Computed values

- SrPbSn2O6 (space group Imm2), neutral Sn vacancy, 30-atom cell: r2SCAN meta-GGA calculated widest gap in the density of states around EF 1.661 eV, calculated electronic gap between occupied and empty levels 0.568 eV
- Co₄Pd (space group R3̄m), (101̄1) facet, 4.4 Å thick layer: optPBE-vdW mean density of states in a window of roughly ±0.2 eV centred on EF 1.093 states/eV per atom, spin polarization ratio near the Fermi energy -73.35 %, highest spin magnetic moment among all atomic sites 1.898 μB
- HfNb2B4 (space group Immm), (100) surface, 7.9 Å film: rMS-RPBEl (remark: doubtful: it includes the strain energy of another functional's geometry) surface energy per unit area 3.4 J/m^2
- ScHf₂Zn₉ (space group C2/m), Ga(Zn) (site 2 of 3), 1 of 27 replaced: PET-OMat-S (machine-learned potential) substitutional energy -0.1 eV
- TaV₂Ge₆ (space group C222), Hf(V), 1 of 8 replaced: r2SCAN+rVV10 substitutional energy -0.8 eV
- InGa₅N₂As₄ (space group Pm), Bi(As) (site 3 of 4), 1 of 8 replaced: PBEsol+D3(BJ) (remark: doubtful: it includes the strain energy of another functional's geometry) substitutional energy 1.2 eV
- LaYGeSe (space group R3m), v(Se)⁰, simulation box of 28 atoms: HSE06 hybrid DFT mean density of states in a window of roughly ±0.4 eV centred on EF 0.239 states/eV per atom
- MoRu₂Ni (space group Imm2), (100) facet, 4.1 Å thick layer: r2SCAN meta-GGA mean distance to the closest neighbouring atom 2.466 Å, separation of the film's two opposite outermost atomic planes 2.512 Å, shortest nearest-neighbor distance 2.441 Å
- In₂GaTeSe₂ (space group Cm): r2SCAN+D3(BJ) formation energy from the elements -0.6 eV/atom
- GaAlSbAs (space group Cm): DFT-LDA average volume per atom 25 Å³/atom
- Ta4Sn8Pt4PSe31 (space group P3m1): rVV10 mean density of states in a window of roughly ±0.4 eV centred on EF 0.330 states/eV per atom
- HgZn₃S₄ (space group P3m1), (112̄0) facet, 9.6 Å thick layer: PET-OMAD-S (machine-learned potential) surface energy per unit area 0.3 J/m^2
- Ca4ZnO5 (space group I4), (110) surface, 10.4 Å film: DFT-LDA electron affinity (EA) 1.6 eV
- Co₃GaC (space group Pm3̄m), S(C), 1 of 7 replaced: r2SCAN meta-GGA mean density of states in a window of roughly ±0.4 eV centred on EF 0.787 states/eV per atom
- Y4SeS2 (space group R-3m), (11-20) surface, 7.7 Å film: BEEF-vdW work function Φ 3.1 eV
- Pb₃SnSe₄ (space group Pmn2₁), Ge(Pb) (site 1 of 2), 1 of 12 replaced: WC calculated electronic gap between occupied and empty levels 0.138 eV